| Compound | Symmetry | observed | Method | Result |
|---|---|---|---|---|
| ScPTe | Pmmn | - | r²SCAN+rVV10 | principal EFG component Vzz at the Sc site 0.55 ×10²¹ V/m²; EFG asymmetry parameter η at the Sc site 0.75; magnitude of CQ(Sc) 2.90 MHz; highest Sc NQR frequency 0.585 MHz; principal EFG component Vzz at the P site -12.6 ×10²¹ V/m²; EFG asymmetry parameter η at the P site 0.14 |
| HfV4W | F-43m, #216 | - | r2SCAN | net μ_spin (SOC) 0.21 μB per formula unit |
| C3H8N10O | P-1, #2 | - | r²SCAN+rVV10 shifted to the HSE06 gap | direct optical absorption onset E_onset at 1 μm⁻¹ 5.35 eV; theoretical absorption onset relative to the band gap 0.09 eV; direct optical absorption onset E_onset at 10 μm⁻¹ 5.45 eV; direct absorption coefficient at 589 nm 0.00 per μm; photovoltaic efficiency limit of a 0.5 μm film from direct optical transitions 0.0 % |
| Y4Al4O11 | P1, #1 | - | r²SCAN shifted to the HSE06 gap | static index of refraction (electronic only) 2.11; ε∞ 4.44; index of refraction at 589 nm 2.21; long-wavelength birefringence 0.107; Δn at 589 nm 0.180; Abbe number (νd) 11 |
| PbS | Cmcm | PbS (Fm-3m): formation enthalpy = -100.4 kJ/mol (298 K) | r²SCAN+rVV10 | heat of formation -0.65 eV atom⁻¹ |
| MnGeO4 | I41md, #109 | - | HSE06 | theoretical direct band gap 2.72 eV |
| YIn2 | P6/mmm, #191 | - | r2SCAN | partial DOS of Y 4d states at EF per eV and Y atom 0.71; partial DOS of In 5s states at EF per eV and In atom 0.071; partial DOS of In 5p states at EF per eV and In atom 0.22 |
| Ag2ZnFeF7 | Imma, #74 | - | HSE06 | theoretical Eg 2.93 eV |